Simulation summary

CrP$_4$O$_{11}$ (space group No. 14)
functional: r2SCAN+U
atomic volume: 14 Å^3/atom

Mg$_2$Rh$_5$B$_2$Sb (space group No. 127)
functional: r2SCAN
intraband plasma frequency: 2.15 eV
RMS Fermi velocity: 2.60 ×10⁵ m/s
ρ·λ: 31.8 ×10⁻¹⁶ Ω m²
minimum plasma frequency: 2.08 eV
plasma frequency along the direction where it is highest: 2.18 eV
ρ × λ (best axis): 30.7 ×10⁻¹⁶ Ω m²

SrMgPdSn$_2$ (space group No. 129)
functional: r2SCAN
abs. cross section per particle volume (small sphere in water, 400–700 nm): 22 μm²/μm³
abs. cross section per particle volume (small sphere in water, 700–1350 nm): 8.3 μm²/μm³

Sr$_2$MgRh$_4$Ge$_3$ (space group No. 115)
functional: r2SCAN
intraband plasma frequency: 3.77 eV
RMS Fermi velocity: 5.20 ×10⁵ m/s
ρ·λ: 18.4 ×10⁻¹⁶ Ω m²
minimum plasma frequency: 3.55 eV
plasma frequency along the direction where it is highest: 3.88 eV
ρ × λ (best axis): 16.8 ×10⁻¹⁶ Ω m²

Rb$_2$K$_3$NaCl$_6$ (space group No. 12)
functional: r2SCAN+rVV10
atomic volume: 30 Å^3/atom

BaZnCm$_2$O$_5$ (space group No. 140)
functional: r2SCAN
largest spin magnetic moment in an atom-centered sphere: 6.31 μB
avg. spin splitting (VBM − 1 eV to VBM): 0.037 eV
average spin splitting in the lowest 1 eV of unoccupied states: 0.028 eV
E(best non-AM order) − E(best AM order): 0.0 meV per magnetic atom

Ba$_2$EuCmO$_6$ (space group No. 225)
functional: r2SCAN
O quadrupolar coupling magnitude: 2.59 MHz
highest O NQR frequency: 0.777 MHz

Ba$_6$Au$_2$S (space group No. 58)
functional: r2SCAN
avg. Bader vol. (Ba): 46.5 Å3
avg. Bader vol. (Au): 57.2 Å3
avg. Bader vol. (S): 38.3 Å3

CaFeO2 (space group P-421m)
functional: GW (G0W0@r2SCAN)
theoretical bandgap energy: 2.2 eV

Mg$_4$In$_5$Sn$_2$ (space group No. 10)
functional: r2SCAN
mean Bader charge on magnesium atoms: 1.48 e
mean Bader charge on indium atoms: -0.67 e
mean Bader charge on tin atoms: -1.27 e

VMoP$_2$ (space group No. 26)
functional: r2SCAN
atomic volume: 14 Å^3/atom

C$_{14}$H$_{18}$ClN$_3$O$_4$ (space group No. 2)
functional: r2SCAN+rVV10
atomic volume: 9 Å^3/atom

LiFeP3O9 (space group P212121)
functional: r2SCAN+U
ratio of bulk to shear moduli (K/G): 1.93
longitudinal sound velocity v$_L$: 6.44 km s⁻¹
transverse elastic wave velocity v$_t$: 3.57 km s⁻¹
Debye-averaged speed of sound: 3.97 km s⁻¹
Θ$_D$: 527 K
κ$_L$,min: 1.5 W m⁻¹ K⁻¹

La$_4$PdZn (space group No. 124)
functional: r2SCAN
per-atom electron population of the occupied La(5d) states: 2.3
lanthanum 5d band centre (filled states only, Fermi level at zero): -1.21 eV
per-atom electron population of the occupied La(4f) states: 0.1
lanthanum 4f band centre (filled states only, Fermi level at zero): -1.12 eV
per-atom electron population of the occupied Pd(4d) states: 9.2
palladium 4d band centre (filled states only, Fermi level at zero): -3.37 eV

K$_2$Th(AsO$_4$)$_2$ (space group No. 14)
functional: r2SCAN
E above hull: 0.0 meV atom⁻¹
cohesive energy per atom: 5.09 eV atom⁻¹
mass density: 4.94 g cm⁻³
energy of formation including the spin-orbit interaction: -2.316 eV atom⁻¹

K$_3$Ta$_2$AsS$_{11}$ (space group No. 9)
functional: r2SCAN
per-atom electron population of the occupied K(3p) states: 6.0
centre of gravity of the occupied K 3p states with respect to the top of the valence band: -13.19 eV
per-atom electron population of the occupied Ta(5d) states: 3.7
per-atom electron population of the occupied As(4s) states: 1.7
centre of gravity of the occupied As 4s states with respect to the top of the valence band: -10.45 eV
per-atom electron population of the occupied As(4p) states: 2.8

Nb4RhIr3 (space group Pmmm)
functional: r2SCAN
bulk modulus: 265 GPa

C$_7$H$_7$NO$_6$Sr (space group No. 2)
functional: r2SCAN+rVV10
EFG tensor eigenvalue V$_{zz}$ for Sr: -3.07 ×10²¹ V/m²
asymmetry parameter of the electric field gradient at Sr: 0.68
Sr quadrupolar coupling magnitude: 22.6 MHz
highest Sr NQR frequency: 3.63 MHz
EFG tensor eigenvalue V$_{zz}$ for N: -9.16 ×10²¹ V/m²
asymmetry parameter of the electric field gradient at N: 0.27

Zr$_2$Ge (space group No. 139)
functional: r2SCAN
unscreened Drude plasma energy: 4.22 eV
lowest of the three principal unscreened plasma energies: 3.36 eV
lowest plasmon energy: 16.96 eV
localised surface plasmon Q factor (−ε$_1$/ε$_2$) for 633 nm light: 0.00
solar-weighted absorptance of an optically thick sample: 43 %
luminous transmittance of a 10 nm thick film: 24 %

Sc$_4$TiSb$_5$ (space group No. 139)
functional: r2SCAN
magnetic moment: 0.0 μB per atom

Yb$_2$P$_2$O$_7$ (space group No. 12)
functional: r2SCAN
mean Bader charge on ytterbium atoms: 1.69 e
mean Bader charge on phosphorus atoms: 3.89 e
mean Bader charge on oxygen atoms: -1.59 e

LaRh (space group No. 63)
functional: r2SCAN
imaginary dielectric function ε$_2$ (interband only) at 0.5 eV: 45
imaginary dielectric function ε$_2$ (interband only) at 0.75 eV: 43
imaginary dielectric function ε$_2$ (interband only) at 1 eV: 36
imaginary dielectric function ε$_2$ (interband only) at 1.25 eV: 36
imaginary dielectric function ε$_2$ (interband only) at 1.5 eV: 33
imaginary dielectric function ε$_2$ (interband only) at 2 eV: 27

Zr2Rh5Sb (space group Pbam)
functional: r2SCAN
intraband plasma frequency: 0.73 eV
RMS Fermi velocity: 2.85 ×10⁵ m/s
ρ·λ: 293 ×10⁻¹⁶ Ω m²
minimum plasma frequency: 0.60 eV
plasma frequency along the direction where it is highest: 0.91 eV
ρ × λ (best axis): 206 ×10⁻¹⁶ Ω m²

strontium orthosilicate (space group No. 11)
functional: r2SCAN
electron effective mass m$_n$* (density of states): 0.45 m_e
effective density of states for electrons at T = 300 K: 7.6e+18 cm⁻³
E$_{CB2}$ − E$_{CB1}$: 1.22 eV
effective mass of a hole (m*$_h$): 3.0 m_e
hole density-of-states effective mass: 3.6 m_e
valence band effective density of states N$_v$ at 300 K: 1.7e+20 cm⁻³